Calculations on hexagonal InFeO₃ with r2SCAN yield an enthalpy of formation of -1.8 eV atom⁻¹. Calculations on Ga₃Co₂Th [P6/mmm] with r2SCAN yield an atomic volume of 16 Å3/atom.